DFT results

Crystal	Symmetry	System	Theory	Remark	Result	experimental value
Cd3S2Se	I4/mmm, No. 139	-	PBE+D3(BJ)	doubtful	density of states within about 0.4 eV of the Fermi energy 0.095 states/eV per atom	-
Si2CGe	R3m	(11-20) surface, 3.5 Å film	revPBE	doubtful: it includes the strain energy of another functional's geometry	surface energy σ 0.69 J/m2	-
PbTl (11-20) surface	R-3m, No. 166	6.9 Å thick film	AM05	-	work function Φ 3.52 eV	-
NaBiTiSnO6	R3	-	DFT-PBE	doubtful: it includes the strain energy of another functional's geometry	mixing energy relative to NaBiTi2O6 and NaBiSn2O6 in the R3 structure 17.41 meV per atom	-
La2AlGaO6	R-3	-	DFT-PBE	-	average volume per atom 11.7 A^3/atom	-
ordered Cd0.25Zn0.75S	P3m1, No. 156	V_Cd[0], 32-atom supercell, referenced to the pure elements	DFT (LDA)	doubtful: it includes the strain energy of another functional's geometry	energy of formation 3.53 eV	-
FeCrO3	R-3, No. 148	Cd_Fe, site fraction 1/8	DFT (r2SCAN)	-	lattice parameter a 5.033 Å; c-axis lattice parameter 13.67 Å; average distance from the impurity site to the 3 nearest atoms 2.115 Å; volumetric strain based on volume per atom 1.600 %	-
CuTe2Br (010) surface	P21/c, No. 14	7.2 Å thick film	BLYP+D3(BJ)	-	calculated band gap 0.19 eV	bulk CuTe2Br (P21/c): optical gap = 1.2 eV (single crystal, 298 K, spectral reflectance)
LiAlS2 (lithium aluminum disulfide)	R3m, No. 160	Sn_Al, site fraction 1/7	DFT-PBEsol	-	total magnetic moment per cell 1 Bohr magnetons; maximum local spin moment 0.223 Bohr magnetons	-
dhcp Co	P63/mmc	-	DFT-PBEsol	-	density of states within about 0.2 eV of the Fermi energy 0.921 states/eV per atom; average Fermi velocity 3.229 10⁵ m/s; spin polarization P close to the Fermi level -65.47 %; maximum local spin moment 1.699 Bohr magnetons	Co (phase not stated): ordered moment = 1.71 μB (for Co, spin moment, 3d plus 4s, neutron diffraction)
orthorhombic platinum silicide (010) surface	-	7.2 Å thick film	optB88-vdW	-	density of states within about 0.2 eV of the Fermi energy 0.379 states/eV per atom	-
HfSeTe	-	Nb_Hf in a sheet, doped with 25% niobium	DFT (LDA)	doubtful	work function Φ 5.09 eV	-
IrNbSi (001) surface	Pnma, No. 62	14.5 Å thick film	DFT (r2SCAN)	-	work function Φ 4.27 eV	-
HfSe2 (hafnium diselenide)	P63/mmc, No. 194	2D sheet, 4-layer slab	DFT (LDA)	doubtful: the cell may not be fully relaxed	density of states within about 0.2 eV of the Fermi energy 0.171 states/eV per atom	-
O'3-NaNiO2	C2/m	(100) surface, 10.0 Å film	DFT (r2SCAN)	-	E_vac − E_VBM 5.82 eV	-
montroydite (mercury oxide)	Pnma, No. 62	P_O, site fraction 1/16	MACE-MPA-0+D3(BJ) (machine-learned potential)	-	substitutional energy 1.91 eV	-